Crystal & Symmetry & System & Functional & Remark & Formation energy [eV] \\
\hline
Zn2SnCd2Te5 & No. 8 & neutral zinc antisite on the cadmium site, 30-atom cell, from the pure elements & r2SCAN+D3(BJ) & - & 0.04 \\
Zn5Mg2O7 & No. 8 & neutral oxygen-site vacancy (site 5 of 7), 28-atom cell, from the pure elements & HSE06 & - & 4.04 \\
Ga7P2As4Sb & Cm & neutral Ga-on-As antisite (site 4 of 4), 42-atom cell, from the pure elements & rMS-RPBEl & doubtful: it includes the strain energy of another functional's geometry & 2.02 \\
InAu4 & No. 12 & neutral gold antisite on the indium site, 30-atom cell, Au-rich & PET-OMat-S (machine-learned potential) & - & -0.03 \\